Calculated properties

* Zr2Al2O7 in the amorphous state, one He atom, static, min.-energy site, 1 cell, d(center–nearest atom) = 2.19 Å in pristine glass, min. contact d(He···O) = 2.30 Å: r²SCAN+rVV10 (remark: a learned potential made the glass) helium partial charge from Bader analysis -0.04 e, max. atomic displ. (host atoms) 0.16 angstrom, ΔE_strain of the amorphous host 0.07 eV
* CCC(C)O adsorbed on Mo(110): RPBE//rev-vdW-DF2 (remark: the same calculation in rev-vdW-DF2 missed its lab check) energy of formation from CH4(g), H2O(g) and H2(g) 5.99 eV
* rutile TiO2 supercell (16 formula units) containing 2 interstitial H plus 1 Ba substituting for Ti, lowest in energy of the arrangements tried, cell shape and volume relaxed, space group P1: r²SCAN+rVV10 (remark: not checked against measurements; the rutile cell is partly reconstructed; the rutile cell can't hold a distortion that may lower it) average Ti–ligand bond length 1.937 angstrom, shortest Ti bond length 1.801 angstrom, effective number of neighbours coordinating titanium 5.3, maximum Ti displacement from the ideal position 0.41 angstrom, average Ba–ligand bond length 2.444 angstrom, shortest Ba bond length 2.383 angstrom
* C6* chain scission to 2 CCC* on Ir(111), chain-C6: a chain of bare carbon atoms: optB88-vdW//rev-vdW-DF2 (remark: not checked against measurements) reaction energy E_rxn, non-interacting separate adsorbates 1.04 eV
* Si dangling bond back-bonded to three O atoms near the interface of SiO2 on Si0.5Ge0.5(001) strained to Si, 3.6 Å into the amorphous SiO2 from interface 2, total charge 0, reaction: Si• + HCl → Si-Cl + H: DFT-r2SCAN (remark: one path at one site in one model; an end point may not be fully relaxed; only H's modes are counted, with one too many at the saddle; not checked against measurements) ZPE correction to E_a,fwd with ordinary hydrogen (protium) -0.103 eV, ZPE(TS) − ZPE(initial state), D isotope -0.073 eV, change in reverse barrier height due to zero-point energy, H case 0.066 eV, ZPE(transition state) − ZPE(final state) for deuterium 0.047 eV, ΔZPE of reaction for H -0.169 eV, zero-point energy contribution to ΔE of reaction, with deuterium -0.120 eV
* α-cristobalite SiO2(101) slab bearing 4.9 single silanols (≡Si-OH) per square nanometer of surface, band of the O-H stretch of weakly hydrogen-bonded OH bonded to Si (the lower in wavenumber of 2 such; one mode per cell) at the reacting site before the step O-HfCl3* + N2H4 → O-HfCl2(NHNH2)* + HCl (earlier: HfCl4 binds at O-H and loses Cl as HCl), in-plane cell area of 1.6 nm²: r²SCAN+rVV10 (remark: such values missed their lab check in r2SCAN+rVV10; rough for a hydrogen-bonded group) ν_anh (Morse estimate) 3417 1/cm
* dissociation of C2H2* into CHC* and H* on Si-terminated hexagonal MoSi2(10-11): harmonic transition-state theory on RPBE//rev-vdW-DF2 base-10 logarithm of the forward reaction rate constant in s⁻¹ at 200 °C -2.6, base-10 logarithm of the forward reaction rate constant in s⁻¹ at 300 °C 0.2, base-10 logarithm of the forward reaction rate constant in s⁻¹ at 400 °C 2.1, base-10 logarithm of the per-site reverse rate constant in s⁻¹ at 300 °C and unit coverages 2.0, log10 of the reactive uptake coefficient per gas-surface collision at T = 300 °C -0.2
* F_O defect in amorphous InGaZnO4 with a low mass density of 4.75 g cm⁻³, O site whose first shell was Zn (1.95, 2.00, 2.05 Å) and In (2.06 Å), electron chemical potential at the CBM, atomic chemical potentials set by ½F2 and ½O2: HISS (remark: a learned potential made the glass; not checked against measurements; one site in one model) E_form, charge state +1 -0.74 eV, E_form, charge state -1 0.62 eV
* monoclinic HfO2, Mg_Hf–Si_Hf center, C1-symmetric defect with net charge -2: PBEsol at r²SCAN's lattice average Si–O bond length over 4 bonds to the defect Si 1.681 angstrom
* Co(0001) (clean surface), C atom (in C7H10Pt; bonded to 3 H and Pt) of reacted Pt(MeCp)Me3 (split into C7H10Pt (on Co) and 2 × CH3 (on Co)), 1.19 nm⁻² coverage: RPBE ΔSCF on r²SCAN+rVV10 geometries (remark: not checked against measurements; other products may be lower) C 1s BE shift (adsorbate-free surface WF added, ref. C bonded to 3 H and Pt in MeCpPtMe3 gas) -1.22 eV
* amorphous mixed oxide of indium, gallium and zinc in the atomic proportions 2:2:1, Ga atom (bonded to 5 O at 1.87 to 2.24 Å), defect-free, melt-quenched sample 2: r²SCAN with semicore states (remark: such values missed their lab check; a learned potential made the glass) ⁷¹Ga quadrupole coupling C_Q (eQV_zz/h) -24.9 MHz
* gaseous NbCl4(SH): PBE0-D3(BJ) minimum Nb-Cl distance from the central atom to a ligand 2.264 angstrom, d_max(Nb-Cl), center to ligand 2.306 angstrom, central-atom-to-ligand Nb-S distance 2.367 angstrom, IAO atomic charge at the Nb centre 1.22 e, QTAIM charge on the central Nb 2.34 e
* CH2CH(ads) → CH2C(ads) + H(ads) on the Ru(10-15) surface: harmonic transition-state theory on optB88-vdW//rev-vdW-DF2 (remark: the same calculation in rev-vdW-DF2 missed its lab check on barriers) base-10 logarithm of the forward reaction rate constant in s⁻¹ at 200 °C 10.9, base-10 logarithm of the forward reaction rate constant in s⁻¹ at 300 °C 11.4, base-10 logarithm of the forward reaction rate constant in s⁻¹ at 400 °C 11.7, base-10 logarithm of the per-site reverse rate constant in s⁻¹ at 300 °C and unit coverages 4.6
* MoH2F4 → MoH2F3 + F (gas phase): ωB97M-V//ωB97X-D3(BJ) (remark: not checked against measurements) BDE(0 K) 3.56 eV
* the gas-phase dissociation HfCl(OH)3 → HfCl(OH)2 + OH: ωB97M-V//ωB97X-D3(BJ) (remark: not checked against measurements) BDE(0 K) 5.71 eV
* amorphous Si3N4 with 4.3 NH2 and 4.3 NH per nm², MoCl5 adsorbed on a full inhibitor layer of pinacolborane (bound by HBpin + H* → BC6H12O2* + H2; 1.7 per nm²), 1.16 nm² cell: optB88-vdW//r²SCAN+rVV10 (remark: not checked against measurements; one patch of a glass that a learned potential made; the slab has a lower form) non-dissociative adsorption energy (negative if bound) -1.10 eV